Computed values

Calculations on Pm-3m ZrRu(100) grown on Pa-3 MgTe2(100) with r2SCAN+rVV10 (remark: this method failed a lab check: work of separation) yield a work of separation W_sep of 2.65 J m-2.
With r2SCAN+rVV10 with HSE06 band edges, we obtain for the ZrO2(111) (baddeleyite type)–K(110) interface an electron barrier height of 0.299 eV.
Calculations on R-3c FeBO3(10-14) grown on P2_1/c La2SiO5(10-1) with r2SCAN+rVV10 yield a work of separation W_sep of 1.27 J m-2, a closest atomic contact across the interface of 1.89 angstrom and a dipole potential step across the interface of 1.44 eV.
Calculations on P-31c Ti6O(10-10) grown on Fm-3m TaN(100) with r2SCAN+rVV10 yield a work of separation W_sep of 3.66 J m-2, a closest atomic contact across the interface of 2.02 angstrom and an interfacial contact potential of 0.201 eV.
Calculations on an In2Se3-tet/HfS2 van der Waals heterostructure with r2SCAN+rVV10 with HSE06 band edges yield a conduction band offset ΔE_c (positive if lower in HfS2) of 0.819 eV.
With r2SCAN+rVV10 with HSE06 band edges, we obtain for Pm-3m ThRh3(100) on a Pm-3m CsBr(100) substrate, fit 3 (remark: this method failed a lab check: a barrier's change between two metals on one substrate) an electron barrier height of 2.16 eV and a hole barrier height of 3.41 eV.
Calculations on Im-3m Ta(110) grown on C2/m Al2O3(100), fit 2 with r2SCAN+rVV10 yield a closest atomic contact across the interface of 2.23 angstrom and a dipole potential step across the interface of 1.70 eV.
With r2SCAN, we obtain for Ta4Mo3Fe in Pmmm a cell volume per atom of 16.1 A^3/atom.
With r2SCAN+rVV10 with HSE06 band edges, we obtain for Cmce P(010)/I-42d CaGeN2(001) a valence band offset ΔE_v (positive if lower in CaGeN2) of 1.66 eV and a conduction band offset ΔE_c (positive if lower in CaGeN2) of -1.96 eV.
With r2SCAN, we obtain for ScCu2Al in Fm-3m a cell volume per atom of 14.6 A^3/atom.
With HSE06 + SOC, we obtain for an AlAs0.875P0.125/GaAs0.6875P0.3125 heterostructure, (110) orientation, at the in-plane lattice constant of GaAs a conduction band offset ΔE_c (positive if lower in AlAs0.875P0.125) of 0.0456 eV, a valence band offset ΔE_v (positive if lower in GaAs0.6875P0.3125) of -0.528 eV, a theoretical bandgap of AlAs0.875P0.125 of 1.99 eV and a theoretical bandgap of GaAs0.6875P0.3125 of 1.50 eV.
Calculations on Pm-3m ScRh3(100) grown on P2_1/c NdSe2(100) with r2SCAN+rVV10 (remark: this method failed a lab check: work of separation) yield a work of separation W_sep of 2.11 J m-2.
With r2SCAN+rVV10, we obtain for Pm-3m SrTl(100) grown on Fm-3m LaSb(100) a work of separation W_sep of 0.989 J m-2, a closest atomic contact across the interface of 2.92 angstrom and an interfacial contact potential of 0.0434 eV.
With r2SCAN, we obtain for Na2Sr6Ni in Fm-3m a first-step magnesium uptake by weight of starting material of 1.9 %.
With r2SCAN+rVV10, we obtain for P6_3mc ZnS(0001)A grown on P4_12_12 TeO2(110) a work of separation W_sep of 0.953 J m-2, a closest atomic contact across the interface of 1.89 angstrom and a dipole potential step across the interface of -0.0346 eV.
Calculations on Ta3Al2C in P4132 with r2SCAN yield a net magnetic moment μ of 0.00 Bohr magnetons per atom.
With r2SCAN+rVV10, we obtain for P6/mmm ThIr5(11-21) grown on Fm-3m Cu(111), fit 2 a work of separation W_sep of 3.76 J m-2, a closest atomic contact across the interface of 2.53 angstrom and an interfacial contact potential of -0.109 eV.
With HSE06 with r2SCAN's spin-orbit shift, we obtain for a SnSe2/SnS van der Waals heterostructure (remark: unreliable, as it has next to no gap) a theoretical bandgap of SnS of 2.13 eV and a theoretical bandgap of SnSe2 of 1.45 eV.
Calculations on R-3m BaGeF6(11-20) grown on R-3m GeSb2Te4(0001) with r2SCAN+rVV10 yield a work of separation W_sep of 0.204 J m-2, a closest atomic contact across the interface of 3.05 angstrom and a dipole potential step across the interface of 0.191 eV.
With r2SCAN, we obtain for NaNiSbO4 in Imma a cell volume per atom of 12.3 A^3/atom.
With HSE06 + SOC, we obtain for GaN/In0.125Al0.5Ga0.375N on GaN(10−10) a conduction band offset ΔE_c (positive if lower in GaN) of 0.125 eV, a theoretical bandgap of GaN of 3.22 eV and a theoretical bandgap of In0.125Al0.5Ga0.375N of 3.47 eV.
Calculations on a-Al2O3 with a Pt3Bi metal gate with r2SCAN (remark: a learned potential made the glass) yield a vacuum work function of the separated metal slab of 4.10 eV and an unrelaxed W_ad of 0.374 J m-2.
With r2SCAN+rVV10, we obtain for P6222 TaGe2(0001) on R-3 BaSnF6(11-20) a closest atomic contact across the interface of 1.94 angstrom and a dipole potential step across the interface of -0.655 eV.
Calculations on a-ZrO2 with a MgNi metal gate with r2SCAN (remark: a learned potential made the glass; this method failed a lab check: effective work function on HfO₂) yield a metal gate effective work function of 3.61 eV.
With r2SCAN+rVV10, we obtain for Fm-3m Ir(110) grown on F-43m GaAs(110) a closest atomic contact across the interface of 2.32 angstrom and a dipole potential step across the interface of 0.436 eV.
Calculations on P6222 NbGe2(0001) on P63/mmc MoS2(0001) with r2SCAN+rVV10 with HSE06 band edges (remark: this method failed a lab check: a barrier's change between two metals on one substrate) yield an electron barrier height of 0.427 eV and a hole barrier height of 1.02 eV.
With r2SCAN+rVV10, we obtain for Fm-3m Ir(111) grown on Pm-3m NdZn(111) a work of separation W_sep of 3.85 J m-2, a closest atomic contact across the interface of 2.58 angstrom and an interfacial contact potential of 1.92 eV.
With r2SCAN, we obtain for LaSnBi in P4/nmm a cell volume per atom of 31.9 A^3/atom.
With r2SCAN+rVV10, we obtain for F-43m ZnSe(110) grown on P-4m2 InGaP2(100) [zincblende (110)] a work of separation W_sep of 1.44 J m-2, a closest atomic contact across the interface of 2.32 angstrom and a dipole potential step across the interface of -0.158 eV.
With r2SCAN+rVV10 with HSE06 band edges, we obtain for Im-3m Nb(111) on P-3c1 Mg4Ta2O9(0001) (remark: this method failed a lab check: a barrier's change between two metals on one substrate) an electron barrier height of 1.23 eV and a hole barrier height of 4.66 eV.
With r2SCAN+rVV10, we obtain for Ia-3 La2O3(110) grown on F-43m GaAs(110) a work of separation W_sep of 1.34 J m-2, a closest atomic contact across the interface of 1.90 angstrom and a dipole potential step across the interface of -2.96 eV.
Calculations on Pnma CaZrO3(010) grown on P6_3mc InN(10-10) with r2SCAN+rVV10 yield a work of separation W_sep of 1.27 J m-2, a closest atomic contact across the interface of 2.12 angstrom and a dipole potential step across the interface of -0.183 eV.